Simulation summary

| formula | space group | system | theory | work function [eV] |
|---|---|---|---|---|
| MgY2Sc(1 1 0) surface | P4/mmm | 9.9 Å film | optPBE-vdW | 3.2 |